{"compound": "AcGaN", "space_group": "R-3m", "system": "(0001) surface", "method": "DFT (r2SCAN)", "γ_surf [J/m2]": 0.93}